Computed values

Compound, Space group, System, Functional, Remark, Result
LaLuO3, Pnma, +2% biaxial strain in the (001) plane, r2SCAN, -, a-axis lattice constant 6.129 Å; b 8.540 Å; unit cell dimension c 5.718 Å; theoretical density 8.031 g/cm^3; nearest-neighbor distance averaged over all atoms 2.249 Å; shortest Lu–X distance (X in the first shell) 2.204 Å
rhombohedral Ga₃AlPAs₃, R3m, -2.4% (112̄0) biaxial strain, HSE06, -, a-axis lattice constant 3.923 Å; unit cell dimension c 38.07 Å; theoretical density 4.740 g/cm^3; nearest-neighbor distance averaged over all atoms 2.384 Å; shortest Ga–X distance (X in the first shell) 2.333 Å; maximum distance from Ga to its first-shell neighbors 2.433 Å
Cd5SSe4, I-4, -, r2SCAN, -, a-axis lattice constant 9.615 Å; unit cell dimension c 6.082 Å; theoretical density 5.376 g/cm^3; nearest-neighbor distance averaged over all atoms 2.602 Å
hexagonal ScCuIn, P6₃/mmc, -, PBEsol, -, a-axis lattice constant 4.482 Å; unit cell dimension c 6.262 Å; theoretical density 6.807 g/cm^3; nearest-neighbor distance averaged over all atoms 2.733 Å
triclinic InBiTa₂O₈, P1̄, -, r2SCAN, -, a-axis lattice constant 5.368 Å; b 7.601 Å; unit cell dimension c 7.641 Å; theoretical density 8.830 g/cm^3; nearest-neighbor distance averaged over all atoms 1.982 Å; average nearest-neighbor distance around In (CN = 6) 2.188 Å
orthorhombic ordered Rb₀.₇₅K₀.₂₅I, Cmmm, -3% (001) biaxial strain, r2SCAN, -, a-axis lattice constant 10.05 Å; b 14.21 Å; unit cell dimension c 5.310 Å; theoretical density 3.514 g/cm^3; nearest-neighbor distance averaged over all atoms 3.538 Å; shortest K–X distance (X in the first shell) 3.491 Å
cubic ZrAuAl, F4̄3m, -, r2SCAN, -, a-axis lattice constant 6.290 Å; theoretical density 8.412 g/cm^3; nearest-neighbor distance averaged over all atoms 2.724 Å; shortest Au–X distance (X in the first shell) 2.724 Å; maximum distance from Au to its first-shell neighbors 2.724 Å
tetragonal SrGaN, P4/nmm, -, r2SCAN, -, a-axis lattice constant 3.806 Å; unit cell dimension c 7.743 Å; theoretical density 5.073 g/cm^3; nearest-neighbor distance averaged over all atoms 2.099 Å
tetragonal Hf₄AlP, I422, -, r2SCAN, -, a-axis lattice constant 6.588 Å; unit cell dimension c 5.187 Å; theoretical density 11.39 g/cm^3; nearest-neighbor distance averaged over all atoms 2.737 Å
HgMg3SeTe3, P3m1, -, HSE06, -, a-axis lattice constant 4.515 Å; unit cell dimension c 14.61 Å; theoretical density 4.734 g/cm^3; nearest-neighbor distance averaged over all atoms 2.721 Å
NbV2, Fd-3m, -, r2SCAN, -, a-axis lattice constant 7.126 Å; theoretical density 7.150 g/cm^3; nearest-neighbor distance averaged over all atoms 2.664 Å
tetragonal Ti₆Nb₄CoPd, I4/mmm, +1% (110) biaxial strain, PBEsol, -, a-axis lattice constant 4.412 Å; unit cell dimension c 19.63 Å; theoretical density 7.167 g/cm^3; nearest-neighbor distance averaged over all atoms 2.724 Å; shortest Pd–X distance (X in the first shell) 2.672 Å; maximum distance from Pd to its first-shell neighbors 2.672 Å
rhombohedral B₇N₆P, R3m, -, r2SCAN, -, a-axis lattice constant 2.621 Å; unit cell dimension c 46.31 Å; theoretical density 3.448 g/cm^3; nearest-neighbor distance averaged over all atoms 1.579 Å
orthorhombic CrFe₂Pd₂, Fmmm, -, PBEsol, doubtful, a-axis lattice constant 3.718 Å; b 3.716 Å; unit cell dimension c 18.09 Å; theoretical density 10.01 g/cm^3; nearest-neighbor distance averaged over all atoms 2.530 Å; average nearest-neighbor distance around Cr (CN = 8) 2.469 Å
Tl3VSe4, I-43m, +1.5% biaxial strain in the (111) plane, r2SCAN, -, a-axis lattice constant 7.854 Å; theoretical density 6.723 g/cm^3; nearest-neighbor distance averaged over all atoms 2.625 Å; shortest V–X distance (X in the first shell) 2.276 Å; maximum distance from V to its first-shell neighbors 2.285 Å; ε_⊥ (normal to the (111) plane) -1.911 %
tetragonal NbVAu₂, P4/mmm, +1.5% (110) biaxial strain, r2SCAN, -, a-axis lattice constant 3.945 Å; unit cell dimension c 4.245 Å; theoretical density 13.52 g/cm^3; nearest-neighbor distance averaged over all atoms 2.744 Å; shortest V–X distance (X in the first shell) 2.744 Å; maximum distance from V to its first-shell neighbors 2.898 Å